DFT results

Crystal; Space group; Functional; Result
tetragonal Cr2LuSi2; I4/mmm; r2SCAN + spin-orbit coupling; "magnetocrystalline anisotropy constant 0.48 MJ/m³; magnetocrystalline energy 0.12 meV per magnetic atom"
orthorhombic In4CoCa; Cmcm; DFT (r2SCAN); "EFG V_zz (Ca) 1.64 ×10²¹ V/m²; EFG asymmetry parameter η at the Ca site 0.04; magnitude of C_Q(Ca) 1.62 MHz; highest-frequency Ca NQR line 0.346 MHz; EFG V_zz (Co) 4.90 ×10²¹ V/m²; EFG asymmetry parameter η at the Co site 0.92"
V2MoSn; P4/mmm; DFT (r2SCAN); "m(V) 0.40 μB; m(Mo) -0.19 μB"
Mg2AlCr3S8; R-3m; DFT (r2SCAN); "hydrostatic pressure coefficient of the energy gap 8.5 meV/GPa; calculated band-gap deformation potential dE_g/d ln V -0.75 eV; calculated direct band gap deformation potential ∂E_g,dir/∂ln V -0.48 eV; fractional change in magnetic moment per fractional change in volume 0.36; B 88.0 GPa"
tetragonal NH4PdCl3; P-4m2; r2SCAN shifted to the HSE06 gap; "static refractive index n(0) 3.05; electronic contribution to the dielectric constant 9.33; refractive index at 589 nm 8.86; long-wavelength Δn 0.047; 589 nm birefringence 0.656; energy at which direct absorption first reaches 1 per micrometre 2.05 eV"
rhombohedral TiFeBiSrO6; R3; r2SCAN+U; "m* of holes parallel to the (001) plane 3.1 m_e; c-axis hole mass m_h,c 7.9 m_e"
tetragonal CuFeSc4; P4/mmm; DFT (r2SCAN); "average net Bader charge per Sc atom 1.10 e; average net Bader charge per Fe atom -2.17 e; average net Bader charge per Cu atom -2.23 e"
orthorhombic Al2In3Ba3; Cmcm; DFT (r2SCAN); "Fermi-level DOS projected onto Ba 5d orbitals (per eV per Ba atom) 0.41; Fermi-level DOS projected onto In 5s orbitals (per eV per In atom) 0.031; Fermi-level DOS projected onto In 5p orbitals (per eV per In atom) 0.44; Fermi-level DOS projected onto Al 3p orbitals (per eV per Al atom) 0.23"
tetragonal Zn8Ir4La; I4/mmm; DFT (r2SCAN); compression modulus 143 GPa
Mg6PdAu5; Immm; DFT (r2SCAN); "free-carrier plasma frequency 7.80 eV; √⟨v_F²⟩ 12.2 ×10⁵ m/s; resistivity–mean free path product (ρλ) 10.2 ×10⁻¹⁶ Ω m²; minimum plasma frequency 7.55 eV; ω_p,max 7.93 eV; ρ × λ (best axis) 9.87 ×10⁻¹⁶ Ω m²"
CdInBr2F; P21/m; r2SCAN+rVV10; "Br 4p electron count per atom (filled states) 5.5; VBM-referenced center of mass of the occupied Br 4p partial DOS -2.52 eV; F 2p electron count per atom (filled states) 5.6; VBM-referenced center of mass of the occupied F 2p partial DOS -4.50 eV"
Y6CoCl10; P-1; r2SCAN+rVV10; net spin moment 0.0 μB per atom